Calculated properties

crystal  space group  functional  remark  heat of formation [eV atom⁻¹]
MgPdGa  I4mm  SCAN  doubtful: it includes the strain energy of another functional's geometry  -0.63
NaBaP  P-62m  DFT-LDA  -  -0.83
K2Pt3Te4  Fmmm  r2SCAN meta-GGA  -  -0.68
Ir2Si3  P-3m1  HSE06 hybrid DFT  -  -0.55
CdHg2SnTe4  I-4  MACE-MPA-0 (machine-learned potential)  -  -0.21
SrNb2Cu2  I4/mmm  vdW-DF3-opt2  -  0.28
Ba4Sr2Te5S  Cm  PET-OMat-S (machine-learned potential)  -  -1.81
Au3Hg2  I4/mmm  HSE06 hybrid DFT  -  0.05